Simulation summary

Within DFT-PBEsol, indium antimonide in Cmcm, orthorhombic is found to have a near-Fermi-level density of states (DOS, window half-width ≈ 0.4 eV) of 0.380 states/eV per atom and a ΔE relative to P4/mmm of -95.77 meV atom⁻¹.